MACE-MPA-0 (machine-learned potential) run on LuF3 (space group P-3c1), +3.6% uniaxial strain along [0001], other dimensions held finished: strain energy per atom = 9.437 meV per atom, axial stress under uniaxial loading (tensile positive) = 6.953 GPa
PET-OMat-S (machine-learned potential) run on hafnium silicate (space group #216), -2.4% uniaxial strain along [111] finished: strain energy per atom = 3.202 meV per atom, axial stress under uniaxial loading (tensile positive) = -1.817 GPa